Simulation summary

r2SCAN meta-GGA run on niobium trialuminide (I4/mmm), oxygen trapped by the niobium vacancy, nearest neighbors of O: 4 Al finished: ħω_min of the three O normal modes (frozen host) = 40 meV, O LVM energy (middle of 3 modes, fixed host) = 40 meV, highest of the three localised-mode energies of oxygen (frozen host) = 40 meV
r2SCAN meta-GGA run on scandium trialuminide (Pm-3m), oxygen trapped by the aluminum vacancy, O adjacent to 3 Al and 2 Sc finished: ħω_min of the three O normal modes (frozen host) = 35 meV, O LVM energy (middle of 3 modes, fixed host) = 44 meV, highest of the three localised-mode energies of oxygen (frozen host) = 54 meV
r2SCAN meta-GGA run on dinickel silicide (Pnma), point defect Oᵢ, ground-state configuration, O adjacent to 2 Si and 4 Ni finished: ħω_min of the three O normal modes (frozen host) = 22 meV, O LVM energy (middle of 3 modes, fixed host) = 44 meV, highest of the three localised-mode energies of oxygen (frozen host) = 73 meV
r2SCAN meta-GGA run on ditantalum nitride (P-31m), point defect Oᵢ, additional low-energy O_i geometry, neighbours Ta ×4 and N ×3, nearest pristine-lattice Ta site at 1.64 Å finished: ħω_min of the three O normal modes (frozen host) = 72 meV, O LVM energy (middle of 3 modes, fixed host) = 72 meV, highest of the three localised-mode energies of oxygen (frozen host) = 100 meV